Calculated properties

## Sc₆SbSe₅ (C2/m)
r²SCAN results
bulk modulus B: 83 GPa